AlCaSr (#12) by r2SCAN → elastic constant (C44) 18.5 GPa, elastic constant (C55) 10.4 GPa, elastic constant (C66) 12.9 GPa, elastic constant (C15) 5.2 GPa, elastic constant (C25) -0.8 GPa, elastic constant (C35) -3.2 GPa
HfTa2Sb (Cmcm) by r2SCAN → elastic constant (C11) 221 GPa, elastic constant (C12) 107 GPa, elastic constant (C13) 134 GPa, elastic constant (C22) 286 GPa, elastic constant (C23) 135 GPa, elastic constant (C33) 216 GPa
Ag5La6Pd (#65) by r2SCAN → elastic constant (C44) 15.7 GPa, elastic constant (C55) 18.2 GPa, elastic constant (C66) 13.2 GPa
BaO11Ta4 (#155) by r2SCAN → elastic constant (C11) 233 GPa, elastic constant (C12) 224 GPa, elastic constant (C13) 106 GPa, elastic constant (C33) 365 GPa, elastic constant (C44) 106 GPa, elastic constant (C14) -5.5 GPa
Mg8SrZn4 (#139) by r2SCAN → elastic constant (C11) 101 GPa, elastic constant (C12) 14.9 GPa, elastic constant (C13) 23.6 GPa, elastic constant (C33) 88.2 GPa, elastic constant (C44) 26.4 GPa, elastic constant (C66) 32.9 GPa
ClO4PrS (#14) by r2SCAN → elastic constant (C44) 30.6 GPa, elastic constant (C55) 28.5 GPa, elastic constant (C66) 34.1 GPa, elastic constant (C15) 5.3 GPa, elastic constant (C25) 9.1 GPa, elastic constant (C35) 3.7 GPa
B3BrLa2 (#187) by r2SCAN → elastic constant (C11) 171 GPa, elastic constant (C12) 36.5 GPa, elastic constant (C13) 37.2 GPa, elastic constant (C33) 112 GPa, elastic constant (C44) 37.4 GPa
AgCaCu (#14) by r2SCAN → elastic constant (C44) 25.3 GPa, elastic constant (C55) 26.3 GPa, elastic constant (C66) 14.5 GPa, elastic constant (C15) -6.2 GPa, elastic constant (C25) 3.8 GPa, elastic constant (C35) 2.3 GPa